Computed values

Zn3Ni2Mg [P6/mmm] by r2SCAN -> number of 3d electrons per nickel atom in filled states 9.1, normalized first moment of the occupied Ni 3d projected density of states about EF -1.84 eV, number of 3d electrons per zinc atom in filled states 10, normalized first moment of the occupied Zn 3d projected density of states about EF -7.52 eV
C8H5ClIN3 [Pna2_1] by r²SCAN+rVV10 -> number of 5p electrons per iodine atom in filled states 4.8, DOS-weighted average of E − E_VBM over occupied I 5p states -1.68 eV, number of 3p electrons per chlorine atom in filled states 5.1, DOS-weighted average of E − E_VBM over occupied Cl 3p states -3.25 eV
Ga4In5Cs3 [I-4m2] by r2SCAN -> number of 5p electrons per cesium atom in filled states 5.9, DOS-weighted average of E − E_VBM over occupied Cs 5p states -10.05 eV, number of 5s electrons per indium atom in filled states 1.1, DOS-weighted average of E − E_VBM over occupied In 5s states -5.46 eV, number of 5p electrons per indium atom in filled states 2.1, DOS-weighted average of E − E_VBM over occupied In 5p states -2.70 eV
Pd3LaP2 [C2/m] by r2SCAN -> number of 5d electrons per lanthanum atom in filled states 2.1, normalized first moment of the occupied La 5d projected density of states about EF -3.13 eV, number of 4f electrons per lanthanum atom in filled states 0.2, normalized first moment of the occupied La 4f projected density of states about EF -2.23 eV, number of 4d electrons per palladium atom in filled states 9.2, normalized first moment of the occupied Pd 4d projected density of states about EF -3.53 eV